Compound & Symmetry & Functional & Magnitude of CQ(Ti) [MHz] & Highest NQR transition frequency for Ti [MHz] \\
\hline
orthorhombic Pd5TiSc2 & Pbam & DFT (r2SCAN) & 22.1 & 4.54 \\